compound, case, functional, remark, "pre-modification mean ICOHP of the back bonds to N that survive, at surface Zr that becomes bonded to 1 added S [eV]", final-state average ICOHP of the unbroken back bonds to N of surface Zr atoms having 1 added S neighbors [eV]
"ZrN(100) surface carrying 4.8 adsorbed sulfur atoms per nm², with no adsorbates beforehand", lateral cell area of 0.84 nm², r2SCAN+rVV10, "a rebuilt layer, which a real surface needn't reach; from a provisional projection", -3.69, -3.50